DFT results

compound & space group & case & theory & remark & result \\
\hline
ReW3S4Se4 & Imm2 & - & rVV10 & - & density of states within about 0.4 eV of the Fermi level 0.216 states/eV per atom \\
CoRh3Bi4P4 & P1 & biaxially strained by -3% in the (100) plane & WC & doubtful: the average over energy may be far from the value at the Fermi level itself, and can even change the other way & density of states within about 0.4 eV of the Fermi level 0.237 states/eV per atom \\
Co3Pd2 & R-3m & ferromagnetically ordered & DFT-r2SCAN & - & density of states within about 0.4 eV of the Fermi level 0.913 states/eV per atom; spin polarisation near the Fermi level -68.79 %; largest spin moment on one atom 2.144 μB \\
Magnéli phase Ti9O17 & - & biaxially strained by -2% in the (010) plane & r2SCAN+D3(BJ)-ATM & - & density of states within about 0.4 eV of the Fermi level 0.472 states/eV per atom; energy relative to the unstrained cell 10.01 meV/atom; mean in-plane stress, positive in tension -8.002 GPa \\